Calculated properties

## hexagonal ZnTiO3, species: Si, start: crystal
r2SCAN+U results
remark: the crystal is unstable
−ΔE_rxn with Si(s): 2.75 eV per Si atom